Simulation summary

ωB97M-V/SMD//B3LYP-D4 predicts that the intermediate for Si-O bond breaking in wet etching of SiO2 by aqueous OH⁻ (cluster model Si(OH)2F-OSi(OH)3) (1 further explicit water, etchant at 1 mol/L, associative path; at this point: adduct) has a Si-O WBO (bond to leaving group) of 0.55, a partial charge on the central Si from IAO population analysis of 1.91 e and a leaving-oxygen IAO charge of -1.05 e.

ωB97M-V//ωB97X-D3(BJ) gives the gas-phase oxidative addition MoCp2 + NH3 → MoH(NH2)Cp2 (remark: this method missed its lab check on activation energies) a TS enthalpy relative to isolated reactants (triplet surface, T = 298 K) of 155.2 kJ/mol.

HSE06 on r²SCAN geometries gives interstitial Cu at the 30° Shockley partial in Ge (Fd-3m) (Burgers vector 1/6⟨112⟩, line along ⟨110⟩, glide plane (111), core structure: glide set, with its core atoms paired along the line, one defect per 16.1 Å of line) (remark: not checked against measurements; an electronic state is unsure) a lowest-formation-energy charge state in the dislocation core, E_F at midgap of -1 e, a stable q (bulk site, E_F − E_V = E_g/2) of 1 e and a Fermi level above the bulk VBM at which the defect at the core changes between charge states +1 and -1 of 0.31 eV.

r²SCAN+rVV10 predicts that the reaction CF3COOH → O2CCF3* + H* (opening one of the surface's Si-O bonds) on methylated amorphous SiO2 (a model of SiOCH), with 2.8 Si-CH3 and 1.4 OH per nm² (1.45 nm² cell) (remark: not checked against measurements; one patch of a glass that a learned potential made; the slab may have a lower form) has a reaction energy before product desorption, relative to the separated reactants of 0.14 eV.

DFT (r2SCAN) gives an O atom (bonded to 3 In; 1.80 Å from the defect) at interstitial H (charge +1; as a hydroxyl; nearest metals Zn at 2.3 Å, In at 2.6 Å, In at 2.6 Å, Zn at 2.6 Å and In at 2.9 Å) in amorphous In-Zn mixed oxide with a molar In-to-Zn ratio of 2:1 (remark: not checked against measurements; a learned potential made the glass; without the cell's charged background, about 0.2 eV higher per unit of positive charge; with the core hole its sign may differ) an initial-state chemical shift of the O 1s binding energy from its mean in the defect-free film of 0.35 eV and an O 1s binding energy shift without final-state effects, relative to the same atom in the absence of the defect of 0.49 eV.

PBE0-D3(BJ)//ωB97X-D3(BJ) predicts that the gas-phase ion-pair formation e⁻ + TiEtCl → TiEt⁺ (rearranged) + Cl⁻ + e⁻ (remark: not checked against measurements) has a 0 K thermochemical threshold energy of 7.45 eV.

DFT (r2SCAN) gives a Ga atom (neighbours O at 1.83, 1.84, 1.85 and 1.89 Å; nearest metal Zn at 2.98 Å; 4.67 Å from the defect) at an O vacancy (charge +1; the missing O was bonded to 1 Ga and 2 Zn; nearest metals Ga at 1.7 Å, Zn at 2.0 Å, Zn at 2.1 Å, Zn at 2.9 Å and Zn at 3.8 Å) in amorphous Ga-Zn mixed oxide with a molar Ga-to-Zn ratio of 1:1 (remark: not checked against measurements; a learned potential made the glass; this method's Ga and In couplings were 30 to 70% too small in two measured radicals; the isotropic part lacks core polarization; this form is never the stable one in HSE06) a ⁶⁹Ga Fermi-contact hyperfine constant of 39.3 MHz, a ⁶⁹Ga principal hyperfine coupling (smallest in magnitude) of 36.9 MHz, a ⁶⁹Ga hyperfine principal value (intermediate in magnitude) of 37.3 MHz and a ⁶⁹Ga hyperfine coupling A_zz (largest-magnitude principal value) of 43.9 MHz.

LC-ωPBE-D3(BJ)/SMD//B3LYP-D4 predicts that the aqueous cleavage of the Si-Ge bond of SiH(OH)2-GeH3 (a cluster model of SiGe) by water (3 further explicit waters, in pure water, associative path) (remark: this method missed its lab check; in ωB97M-V/SMD it lies below a neighboring minimum, so is no barrier from that side) has a relative Gibbs energy of TS1 (Si-O formation, 25 °C, separated reactants taken as zero) of 55.3 kJ/mol, a G(TS3, H transfer) − G(isolated reactants) at 25 °C of 80.4 kJ/mol and a free energy of the H-transfer transition state TS4 relative to the isolated reactants at 25 °C of 56.4 kJ/mol.

rev-vdW-DF2 predicts that H* on Ir(111) with 11.6 pre-adsorbed F* per nm² (slab area 1.03 × 10⁻¹⁴ cm² per cell) (remark: this method missed its lab check on clean surfaces) has an E_f [reference species: H2(g)] of -0.46 eV and a weakening of adsorption relative to the clean surface (positive if weaker) of 0.04 eV.

r²SCAN+rVV10//rev-vdW-DF2 gives *CH2C(O)CHC(CH)O → *CH2C(O)CHC(C)O + *H over Ru(0001) (remark: not checked against measurements) a ΔE of reaction with adsorbates at infinite separation of -0.29 eV.

ωB97M-V//ωB97X-D3(BJ) gives the F-loss channel forming HfF3(C2H4)⁻ in DEA to gaseous HfF4(C2H4) (remark: not checked against measurements) a 0 K thermochemical threshold energy of 4.22 eV.

RPBE//rev-vdW-DF2 predicts that the reaction WOBr3* → WOBr2* + Br* on W(110) (remark: a bond is so stretched that an adsorbate may be little more than its pieces; the barrier may be too low, as DFT didn't follow the whole path; the path may not begin at the reactant's pose; DFT didn't follow the whole path) has an activation energy (E_a) relative to the adsorbed reactant state of 0.23 eV.

DFT (r2SCAN) gives a Zn atom (bonded to 5 O; 3.94 Å from the defect) at an O vacancy holding one H (charge +1; as H on metal; the missing O was bonded to 3 Ga; nearest metals Ga at 1.7 Å, Ga at 1.9 Å, Ga at 2.0 Å, Zn at 3.5 Å and Zn at 3.5 Å) in amorphous In-Ga-Zn oxide (In:Ga:Zn = 1:3:2) (remark: not checked against measurements; a learned potential made the glass; without the cell's charged background, about 0.2 eV higher per unit of positive charge; with the core hole its sign may differ) an initial-state chemical shift of the Zn 1s binding energy from its mean in the defect-free film of -0.33 eV and a Zn 1s binding energy shift without final-state effects, relative to the same atom in the absence of the defect of -0.05 eV.

r²SCAN+rVV10 with spin–orbit coupling gives yttrium adatom on free-standing single-layer 1T-SnS2 (remark: depends on the cell's size; such values missed their lab check) a (-1/0) defect level above the top of the valence band of 2.66 eV, a (-1/0) defect level below the bottom of the conduction band of -0.70 eV and a vacuum-referenced (0/-1) charge transition level of -4.45 eV.

PBE0-D3(BJ)//ωB97X-D3(BJ) predicts that the gas-phase dissociative ionization e⁻ + nPrCOOH → nPr + HOCO⁺ + 2 e⁻ (parent molecule: butyric acid) has a 0 K thermochemical threshold energy of 12.00 eV.

HSE06 on r²SCAN geometries gives SiGe (F-43m) with In on 6.25% of the Si sites (1.5×10²¹ cm⁻³) (ordered alloy, periodic array of neutral dopants, at the undoped r2SCAN lattice, no spin-orbit coupling) (remark: not checked against measurements) an impurity scattering potential for holes (rms matrix element times cell volume) at q = 0.80 Å⁻¹ and 0.36 eV from the valence band edge of 140 eV Å³.

PBEsol on HSE06 geometries predicts that Pt on Si's site in beta-Si3N4 (P63/m) (charge -3, spin 1/2, about C1 symmetry, nucleus: Pt with 4 N at 2.00 to 2.28 Å and 1 Si at 2.30 Å, part of the defect and with the most spin) (remark: transition-metal guests' couplings missed their lab check; the orbital term is left out, and may be large) has an axial hyperfine parameter b for platinum-195 (defined by A∥ = a + 2b) of 255 MHz.

harmonic transition-state theory on r²SCAN+rVV10//rev-vdW-DF2 gives *CH3CH2OH → *CH2CH2OH + *H over Cu(111) (remark: the same calculation in rev-vdW-DF2 missed its lab check on barriers) a log10(k_1/s⁻¹), forward step, T = 200 °C of -1.1, a log10(k_1/s⁻¹), forward step, T = 300 °C of 1.1, a log10(k_1/s⁻¹), forward step, T = 400 °C of 2.7, a log₁₀(k_−1/s⁻¹), reverse step, per site with θ = 1 for each reacting adsorbate, T = 300 °C of 6.5 and a log₁₀ of the surface reaction probability per collision from the gas phase at 300 °C of -9.4.

optB88-vdW//rev-vdW-DF2 gives the reaction CO* → C* + O* on Al-terminated γ-TiAl(110) (remark: the same calculation in rev-vdW-DF2 missed its lab check) an activation energy (E_a) relative to the adsorbed reactant state of 0.29 eV and an apparent activation energy relative to the gas-phase reactant of -1.29 eV.

DFT (PBEsol) predicts that interstitial Pt in 4H-SiC (P63mc) (in the lowest form on its migration path) (remark: not checked against measurements) has a defect relaxation volume for q = 0 of 21.5 Å³.

r²SCAN+rVV10 predicts that the etch reaction ZrF4(s) + 3 H2(g) → ZrH3F(g) + 3 HF(g) of bulk crystalline ZrF4 (C2/c) has a total reaction energy per atom removed of 9.70 eV.

LAK on r²SCAN geometries gives an O atom (neighbours Zn at 1.91 Å (which has 3 O), Zn at 1.95 Å (4 O), In at 2.12 Å (6 O); 2.74 Å from the defect) at interstitial H (charge 0; as H on metal; nearest metals Zn at 1.6 Å, Zn at 1.9 Å, In at 2.4 Å, Zn at 3.1 Å and Zn at 3.2 Å) in amorphous In-Zn mixed oxide with a molar In-to-Zn ratio of 1:1 (remark: a learned potential made the glass; the structure isn't a minimum in HSE06; this form is never the stable one in HSE06) an isotropic component of the ¹⁷O hyperfine tensor of -25.1 MHz, an oxygen-17 principal hyperfine parameter A of smallest magnitude of -5.6 MHz, a ¹⁷O hyperfine coupling A_yy (intermediate-magnitude principal value) of -6.1 MHz and a ¹⁷O HFC tensor principal value of greatest magnitude of -63.7 MHz.

ωB97M-V/SMD//B3LYP-D4 with 12 explicit outer waters predicts that the complexation reaction [Hf(HPO4)(OH)2(H2O)3] + H3PO4 ⇌ [Hf(HPO4)(H2PO4)(OH)(H2O)3] + H2O in aqueous medium (ligand, in any protonation state: phosphate) (remark: not checked against measurements, and ωB97M-V/SMD's mean absolute error on binding constants is 1.8 log units) has a log K value for the reaction at 25 °C of 5.9 and a Δ_rG⦵(25 °C) of -33.8 kJ/mol.

ωB97M-V//r²SCAN+rVV10 gives pyridine adsorbed on Si(100)-(2×1), with one F on each dimer atom (associative (non-dissociative) adsorption at 0.85 nm⁻²) (remark: not checked against measurements; at best metastable, as a reacted form is lower in r2SCAN+rVV10) an adsorption energy E_ads (negative = exothermic) of -0.66 eV.